Simulation summary

| Crystal | Symmetry | Functional | Remark | ΔE_mix vs. Pnma SrCaSn and Pnma SrCaGe [meV per atom] |
|---|---|---|---|---|
| Sr4Ca4SnGe3 | Pm | revTPSS | doubtful: it includes the strain energy of another functional's geometry | 5.793 |